triclinic Na2P3H (P-1) by DFT (r2SCAN) -> ΔEf -0.32 eV per atom
tetragonal PbZr31O64 (P-42m) by DFT (r2SCAN) -> ΔEf -3.63 eV per atom
tetragonal CsSrRu4As4 (P4/nmm) by DFT (r2SCAN) -> ΔEf -0.63 eV per atom
tetragonal KCo3Al6P2 (P4mm), treated as non-magnetic by DFT (r2SCAN) -> ΔEf -0.52 eV per atom
hexagonal CrAs (P63/mmc) by DFT (r2SCAN) -> ΔEf -0.40 eV per atom
BaTaO2N (Cmcm) by r2SCAN+rVV10 -> ΔEf -2.62 eV per atom
cubic NiCuBe2 (Fm-3m) by DFT (r2SCAN) -> ΔEf -0.26 eV per atom
tetragonal Ti5Hg4 (I4/mmm) by DFT (r2SCAN) -> ΔEf -0.08 eV per atom
orthorhombic In4Sb3P (Pmm2) by r2SCAN+rVV10 -> ΔEf -0.21 eV per atom
triclinic As15Te2S16Br15 (P1) by HSE06+D3 -> ΔEf -0.25 eV per atom
NaCa3GaSb2Te2 (P21/c) by DFT (r2SCAN) -> ΔEf -1.21 eV per atom
KTh2O2Te2Cl (P4/nmm) by r2SCAN+rVV10 -> ΔEf -2.73 eV per atom
HoInS2 (R-3m) by r2SCAN+rVV10 -> ΔEf -1.63 eV per atom
rhombohedral ZrNTe (R-3m) by DFT (r2SCAN) -> ΔEf -1.32 eV per atom
trigonal CsTi18Ga6C9O6 (P-31m) by DFT (r2SCAN) -> ΔEf -1.41 eV per atom
inverse perovskite Ca3PbO by DFT (r2SCAN) -> ΔEf -1.76 eV per atom
tetragonal TcSn16Ge8Si7 (P-4) by DFT (r2SCAN) -> ΔEf 0.18 eV per atom
cubic V3Fe (Fm-3m) by DFT (r2SCAN) -> ΔEf -0.06 eV per atom
tetragonal TaNb4S4 (I4/m) by DFT (PBEsol) -> ΔEf -0.98 eV per atom
orthorhombic MgCd2Se3 (Imm2) by r2SCAN+rVV10 -> ΔEf -0.97 eV per atom
monoclinic CaAlSiN3 (Cc) by DFT (r2SCAN) -> ΔEf -1.53 eV per atom
tetragonal ScNiPt2 (P4/mmm) by DFT (r2SCAN) -> ΔEf -0.94 eV per atom
tetragonal SrCu2O4 (I41/a) by r2SCAN+U -> ΔEf -1.44 eV per atom
trigonal La21As16Te8 (P-3m1) by r2SCAN+rVV10 -> ΔEf -1.77 eV per atom